First-principles data

[DD-RSH-CAM] CuAu-I Ga0.5Al0.5As, Zr incorporated on the Al sublattice, ordered phase of the alloy (remark: a charge may not be stable; this method missed its lab check): lowest stable charge state = -1 e